Computed values

Calculations on B3-type AlN with Dy at 4.17% cation-site occupancy (fully relaxed, single Al46Dy2N48 SQS) with HSE06 on r2SCAN+rVV10 geometries (remark: not checked against measurements) yield an energy above the wurtzite phase of 59.3 meV per formula unit. Calculations on the reaction Ir(EtCp)(CO)2* → Ir(EtCp)(CO)* + CO* on Ir(111) with rev-vdW-DF2 yield a r(Ir···C) of the scissile bond in the transition structure of 2.38 Å, a TS imaginary mode frequency with a frozen slab (absolute value) of 82 cm^-1, a Q_ads^TS (Bader, net) of 0.07 e and a ZPE correction to the forward barrier of 0.04 eV. With HSE06 on r2SCAN geometries, we obtain for an O atom (bonded to 3 Ga at 1.85 to 2.16 Å) in Ga2O3 in the amorphous phase (melt-quench model no. 1, without defects) (remark: such values missed their lab check; a learned potential made the glass) a C_Q (e²qQ/h) of ¹⁷O of -4.89 MHz. With RPBE//rev-vdW-DF2, we obtain for the reaction Rh(hfac)(CO)2(g) + Zn(C2H5)2(g) → Rh(s) + Zn(C2H5)(hfac)(g) + 1/2 C2H4(g) + 1/2 C2H6(g) + 2 CO(g) (hfac: hexafluoroacetylacetonate) (remark: this method missed its lab check, putting depositions too far uphill) a ΔE_rxn (electronic) of 0.61 eV, a Gibbs free energy change at 200 °C for gaseous reactants and products each at 1 bar of -0.87 eV, a Gibbs free energy change at 300 °C for gaseous reactants and products each at 1 bar of -1.15 eV and a Gibbs free energy change at 400 °C for gaseous reactants and products each at 1 bar of -1.43 eV.